DFT results

Calculations on a (110) thin film of CaPtZn3 (~10 Å slab cut parallel to the {112} planes of the tetragonal parent structure) with DFT (PBEsol) yield an a of 5.701 angstrom, a unit-cell parameter b of 6.235 angstrom, an average nearest-neighbor distance ⟨dNN⟩ of 2.570 angstrom and a thickness t measured between outermost atomic centres of 8.207 angstrom.
Calculations on Cu_Ti in TiO2-II (Cu doping level: 6.25%) with r2SCAN meta-GGA yield an a of 4.539 angstrom, a unit-cell parameter b of 5.503 angstrom, a lattice constant c of 4.888 angstrom, an average bond length at the dopant site (6 nearest neighbors) of 1.942 angstrom and a volume change per atom of -0.451 %.
Calculations on Hg_Cd in orthorhombic Ca2CdBi2 in Cmc2_1, orthorhombic (substituted fraction x = 1/6) with r2SCAN meta-GGA yield an a of 4.726 angstrom, a unit-cell parameter b of 17.79 angstrom, a lattice constant c of 7.490 angstrom, an average bond length at the dopant site (4 nearest neighbors) of 2.993 angstrom and a volume change per atom of -0.102 %.
Calculations on tetragonal Rb2PdF5 in P4/mmm, tetragonal with r2SCAN meta-GGA yield an a of 6.030 angstrom and a lattice constant c of 4.221 angstrom.
With r2SCAN meta-GGA, we obtain for Mg_Be (site 2 of 2) in tetragonal Be2SnSiAs4 in I-4, tetragonal (substituted fraction x = 1/10) an a of 5.521 angstrom, a lattice constant c of 11.02 angstrom, an average bond length at the dopant site (4 nearest neighbors) of 2.551 angstrom and a volume change per atom of 2.123 %.
With DFT (PBEsol), we obtain for full-Heusler TiMn2Ge in Fm-3m an a of 5.796 angstrom, a ρ of 7.857 g cm⁻³, an average nearest-neighbor distance ⟨dNN⟩ of 2.510 angstrom and a shortest interatomic distance of 2.510 angstrom.
With r2SCAN meta-GGA, we obtain for In substituting for Ta in D022 TaAl3 in I4/mmm (1 in 9) an a of 3.881 angstrom, a lattice constant c of 8.476 angstrom, an average bond length at the dopant site (12 nearest neighbors) of 2.896 angstrom and a volume change per atom of 2.041 %.
With r2SCAN meta-GGA, we obtain for Sn_Ga in cubic Ir2ZnGa in Fm-3m, cubic (substituted fraction x = 1/8) an a of 6.046 angstrom, an average bond length at the dopant site (8 nearest neighbors) of 2.665 angstrom and a volume change per atom of 1.450 %.
Calculations on monoclinic Ca2RhF8 in C2/m, monoclinic with HSE06 hybrid DFT yield an a of 9.615 angstrom, a unit-cell parameter b of 7.303 angstrom, a lattice constant c of 4.537 angstrom, a ρ of 3.706 g cm⁻³, an average nearest-neighbor distance ⟨dNN⟩ of 2.017 angstrom and an interaxial angle β in the conventional cell of 109.5 degrees.
With r2SCAN meta-GGA, we obtain for Zn_Ga in hexagonal Sr5Ga2Al3Sn in P-6m2, hexagonal (substituted fraction x = 1/6) an a of 5.771 angstrom, a lattice constant c of 10.70 angstrom, an average bond length at the dopant site (3 nearest neighbors) of 2.646 angstrom and a volume change per atom of 0.075 %.
Calculations on rhombohedral V2Ru3Fe3 in R3m, rhombohedral with DFT (PBEsol) yield an a of 4.136 angstrom and a lattice constant c of 20.28 angstrom.
Calculations on kesterite-type MgCu2SnSe4 with r2SCAN meta-GGA yield an a of 5.758 angstrom and a lattice constant c of 11.59 angstrom.